Simulation summary

compound; symmetry; system; method; distance from Se to O (the nearest O among the neighbors of Se and of its starting site) [Å]; stretching force constant between Se and O (the nearest O among the neighbors of Se and of its starting site) [eV/Å²]; distance from Se to O (the 2nd nearest O among the neighbors of Se and of its starting site) [Å]; stretching force constant between Se and O (the 2nd nearest O among the neighbors of Se and of its starting site) [eV/Å²]; distance from Se to O (the 3rd nearest O among the neighbors of Se and of its starting site) [Å]; stretching force constant between Se and O (the 3rd nearest O among the neighbors of Se and of its starting site) [eV/Å²]
monoclinic HfO₂; P2₁/c; substitutional selenium impurity at the oxygen site (Se_{O}), threefold O site, neutral, Se relaxed off the site; r2SCAN; 2.67; 4.3; 2.75; 4.1; 2.92; 2.6